Computed values

compound & symmetry & functional & calculated VBM–CBM gap [eV] \\
\hline
CdZrIrNi & F-43m & HSE06 hybrid DFT & 0.0 \\
LiMgBN2 & I-4m2 & evGW@r2SCAN & 5.1 \\